AgAu3Ba2Sb4 (P-4m2)
functional: r2SCAN+rVV10
absorption cross section per unit volume of a small sphere in water from 400 to 700 nm: 15 μm²/μm³
absorption cross section per unit volume of a small sphere in water from 700 to 1350 nm: 8.8 μm²/μm³